First-principles data

[HSE06 ΔSCF on r²SCAN geometries] α-Al2O3 (R-3c), Pd on Al's site, charge -3, atom: Pd with 3 O at 2.10 Å, part of the defect (remark: such values missed their lab check, which had only other elements): Pd 3d binding energy minus that of palladium substituting for aluminum in charge state +1 = -10.78 eV